First-principles data

r2SCAN+rVV10//rev-vdW-DF2 run on the reaction SiH2I2* → SiHI2* + H* on Ni/Si-terminated NiSi(111) precovered with 2.6 PF3 per nm², 1.16 nm² cell (remark: the same calculation in rev-vdW-DF2 missed its lab check on clean surfaces' barriers; an adsorbed state may be short-lived; the barrier may be too high, as the path starts above the reactants' lowest state; the layer rearranges into a higher form than its reference, and a lower one may exist) finished: reverse activation barrier from the separately adsorbed products = 2.34 eV
DD-PBE0 on HSE06 geometries run on rutile GeO₂, Ga_Ge-Si_Ge associate, charge 0, spin 1/2, about Cs symmetry, nucleus: Ga with 6 O at 1.89 to 2.08 Å, part of the defect, 2.08 Å from the atom with the most spin (remark: the isotropic part lacks core polarization) finished: isotropic ⁶⁹Ga hyperfine coupling a = -30.1 MHz, axial ⁶⁹Ga hyperfine coupling b (A∥ = a + 2b) = -0.59 MHz
r2SCAN+rVV10 run on GaF₃(011̄2) with a single GaF₃ unit added, reaction Ga(HCOO)2* + F* + HCOOH(g) → Ga(HCOO)3* + HF(g) at the added Ga atom (originally bonded to 6 F), lateral cell area of 2.01 nm² (remark: not checked against measurements; a state is an ion pair, not a neutral adsorbed molecule; a state may be metastable) finished: reaction energy of the ligand's uptake = -0.02 eV
DFT-HSE06 run on beta-Si₃N₄, O_N-Hᵢ associate, 3-coordinate N site, mean N–Si bond length 1.74 Å, spin-only moments 1 μB (charge -1) and 0 μB (charge -2), charge -1 in a higher-lying local minimum (remark: one charge is never the lowest (negative U); it has rearranged away from the named sites; the pair isn't bound at some charges) finished: transition level above valence band (-1/-2) = 3.90 eV, transition level below conduction band (-1/-2) = 1.86 eV
HSE06-D3(BJ)//r2SCAN+rVV10 run on amorphous SiO2 with 4.1 OH per nm², etch step (*O)Si(OH)3 + H2O(g) + H2O(g) → *OH + H2O(g) + Si(OH)4(g) (H2O breaking the last Si-O back bond, with a second H2O as the proton's relay; once the site has reacted with 2 H2O), at the Si that starts bonded to O at 1.62, O at 1.63, O at 1.63 and O at 1.63 Å, whose 1.63 Å bond breaks, 1.45 nm² cell (remark: one patch of a glass that a learned potential made; one site of one small amorphous model; the saddle may be that of another motion; the surface is metastable, as it has a lower form) finished: theoretical gap of the thin slab with its surface states (at the transition state) = 7.00 eV
DFT-r2SCAN run on MoN (space group Pnma), Ir_Mo (remark: not checked against measurements; the perfect host can distort, which makes this less sure) finished: solution energy (against bulk Ir and bulk Mo) = 3.36 eV
r2SCAN on r2SCAN+rVV10 geometries run on 0.25 ML O(fcc)/Ir(111)-(2×2), intact adsorbed Al(NMe2)3, areal coverage of 0.98 per square nanometer finished: work function with the adsorbate = 4.01 eV
DD-PBE0 on HSE06 geometries run on ordered Hf₀.₅Zr₀.₅O₂ (space group Pc), F_O-La_Hf associate, polar orthorhombic phase, Hf and Zr in alternate (001) planes, charge +1, spin 1/2, on the O site with 1 Hf and 2 Zr at a mean 2.11 Å, about C1 symmetry, nucleus: Zr with 7 O at 2.02 to 2.29 Å, 4.02 Å from the atom with the most spin (remark: a lower, rearranged state exists; the isotropic part lacks core polarization) finished: axial ⁹¹Zr hyperfine coupling b (A∥ = a + 2b) = -5.61 MHz
transition-state theory with Eckart tunneling on r2SCAN-D4//ωB97X-D3(BJ) run on gas-phase protolysis Pt(CH3)Cp(OH)2 + H2O → PtCp(OH)3 + CH4 (remark: the same calculation in ωB97M-V missed its lab check on rates) finished: log10 of the rate constant in cm³ molecule⁻¹ s⁻¹ (100 °C, high-pressure limit) = -37.3, log10 of the rate constant in cm³ molecule⁻¹ s⁻¹ (200 °C, high-pressure limit) = -32.5, log10 of the rate constant in cm³ molecule⁻¹ s⁻¹ (300 °C, high-pressure limit) = -29.2, log10 of the rate constant in cm³ molecule⁻¹ s⁻¹ (400 °C, high-pressure limit) = -26.9
optB88-vdW//rev-vdW-DF2 run on reaction (CH₃)₂NNH₂* → N(CH₃)₂* + NH₂* on Ru(0001) precovered with 1.3 PhEt per nm², 1.59 nm² cell, PhEt: ethylbenzene (remark: the same calculation in rev-vdW-DF2 missed its lab check on clean surfaces' barriers) finished: activation barrier from the adsorbed reactant = 0.31 eV
r2SCAN with half a core hole run on amorphous ternary oxide containing indium and gallium in a mole ratio of 2 to 1, O atom (neighbours Ga at 1.90 Å (which has 5 O), Ga at 1.91 Å (4 O), In at 2.25 Å (6 O), In at 2.43 Å (6 O); 3.97 Å from the defect) at an O vacancy (charge +2; the missing O was bonded to 1 In and 2 Ga; nearest metals Ga at 2.1 Å, In at 2.4 Å, Ga at 2.6 Å, In at 3.3 Å and In at 3.3 Å), broadening of 1 eV, energy axis shifted so the ZnO peak matches experiment (remark: such values missed their lab check; a learned potential made the glass) finished: onset of the O K-edge absorption (where the cross-section reaches 0.25 Mb) = 532.23 eV, centroid of the O K-edge absorption (over 528 to 548 eV) = 539.10 eV, peak energy of the O K-edge absorption (1st of 2 peaks) = 534.4 eV, peak energy of the O K-edge absorption (2nd of 2 peaks) = 538.2 eV
PBEsol on rescaled r2SCAN geometries run on OsAl (space group Pm3̄m), unsupported 3.03-nm-thick nanosheet with (111) faces, made, 35-layer slab, Al-terminated on both sides (remark: this method missed its lab check on elements' work functions) finished: work function = 4.78 eV